pristine anatase TiO2(101), ordered monolayer of the sulfonic acid C12H26O3S (R-SO3H → RSO3* + H*, R = dodecyl, H* on a surface anion), 2-molecule cell, 5.17 molecules/nm²; r2SCAN+rVV10 on rev-vdW-DF2 geometries (remark: not checked against measurements); ΔE_rxn per molecule (vs uncoated surface + gas, negative if favourable) -2.58 eV
bare monoclinic HfO2(001), ordered monolayer of the thiol C8H18S (R-SH → RS* + H*, R = octyl, H* on a surface anion), 2.53 molecules per nm², 2 per cell; r2SCAN+rVV10 on rev-vdW-DF2 geometries (remark: not checked against measurements; includes a rearrangement of the surface); ΔE_rxn per molecule (vs uncoated surface + gas, negative if favourable) -2.43 eV
unmodified TiN (100) surface, ordered monolayer of the alkyne C6H10 (R-C≡CH → RCC* + ½ H2, R = butyl), 2-molecule cell, 3.2 molecules/nm²; r2SCAN+rVV10 on rev-vdW-DF2 geometries (remark: not checked against measurements); ΔE_rxn per molecule (vs uncoated surface + gas, negative if favourable) -0.88 eV; WF of the uncoated surface 2.79 eV
α-SiO2(0001) (quartz) bearing 9.7 geminal Si-OH groups per nm², ordered monolayer of the aminosilane C8H21NSi (O-H* + R-SiMe2(NMe2) → O-SiMe2R* + HNMe2, R = butyl), 2-molecule cell, 1.95 molecules/nm²; BEEF-vdW on rev-vdW-DF2 geometries (remark: not checked against measurements); ΔE_rxn per molecule (vs uncoated surface + gas, negative if favourable) -0.81 eV
bare Cu(100), ordered monolayer of the thiol C12H10S (R-SH → RS* + ½ H2, R = biphenyl-4-yl), 4.51 molecules per nm², 2 per cell; BEEF-vdW on rev-vdW-DF2 geometries (remark: not checked against measurements; without the metal adatoms that real thiolates bind); ΔE_rxn per molecule (vs uncoated surface + gas, negative if favourable) -1.51 eV
bare monoclinic WO3(001) substrate, ordered monolayer of the amine C4H11N (R-NH2 → RNH2*, R = butyl), 1-molecule cell, 1.84 molecules/nm²; r2SCAN+rVV10 on rev-vdW-DF2 geometries (remark: not checked against measurements); ΔE_rxn per molecule (vs uncoated surface + gas, negative if favourable) -1.92 eV
hydroxylated α-Al2O3(0001), with 15.3 bridging OH per nm², ordered monolayer of the aminosilane C22H49NSi (O-H* + R-SiMe2(NMe2) → O-SiMe2R* + HNMe2, R = octadecyl), 2.04 molecules per nm², 2 per cell; rev-vdW-DF2 (remark: not checked against measurements); ΔE_rxn per molecule (vs uncoated surface + gas, negative if favourable) -1.54 eV; grafting energy per unit area from the vapour onto the ungrafted surface (negative = favourable) -3.1 eV/nm²
clean W(110) single-crystal surface, ordered monolayer of the thiol C8H18S (R-SH → RS* + ½ H2, R = octyl), 2-molecule cell, 4.04 molecules/nm²; r2SCAN+rVV10 on rev-vdW-DF2 geometries (remark: not checked against measurements); ΔE_rxn per molecule (vs uncoated surface + gas, negative if favourable) -3.15 eV; WF of the uncoated surface 5.02 eV
bare monoclinic ZrO2(-111) substrate, ordered monolayer of the phosphonic acid C6H7O3P (R-PO(OH)2 → RPO3H* + H*, R = phenyl, H* on a surface anion), 2-molecule cell, 4.51 molecules/nm²; BEEF-vdW on rev-vdW-DF2 geometries (remark: not checked against measurements); ΔE_rxn per molecule (vs uncoated surface + gas, negative if favourable) -2.08 eV
unmodified Cu2O (111) surface, ordered monolayer of the thiol C4H10S (R-SH → RS* + H*, R = butyl, H* on a surface anion), 1-molecule cell, 3.23 molecules/nm²; r2SCAN+rVV10 on rev-vdW-DF2 geometries (remark: not checked against measurements; a non-stoichiometric surface may be more stable; includes a rearrangement of the surface); ΔE_rxn per molecule (vs uncoated surface + gas, negative if favourable) -2.18 eV
clean Co(0001) single-crystal surface, ordered monolayer of the carboxylic acid C3H6O2 (R-COOH → RCOO* + ½ H2, R = ethyl), 1-molecule cell, 3.81 molecules/nm²; BEEF-vdW on rev-vdW-DF2 geometries (remark: not checked against measurements); ΔE_rxn per molecule (vs uncoated surface + gas, negative if favourable) -0.80 eV; WF of the uncoated surface 5.13 eV
clean Ru(0001) single-crystal surface, ordered monolayer of the thiol C10H5F17S (R-SH → RS* + ½ H2, R = 1H,1H,2H,2H-perfluorodecyl), 1-molecule cell, 2.27 molecules/nm²; rev-vdW-DF2 (remark: not checked against measurements); ΔE_rxn per molecule (vs uncoated surface + gas, negative if favourable) -2.81 eV; grafting energy per unit area from the vapour onto the ungrafted surface (negative = favourable) -6.4 eV/nm²; WF of the uncoated surface 5.34 eV